Computed values

Y2MgAg6 in C2/m
functional: r2SCAN meta-GGA
density of states at the Fermi level: 0.49 per eV per atom

Ca3RhZn in Pmmn
functional: r2SCAN meta-GGA
density of states at the Fermi level: 0.51 per eV per atom

RhIn8Bi2 in Cm
functional: r2SCAN meta-GGA
density of states at the Fermi level: 0.46 per eV per atom

Ti2NbAuN in P4/mmm
functional: r2SCAN meta-GGA
density of states at the Fermi level: 0.47 per eV per atom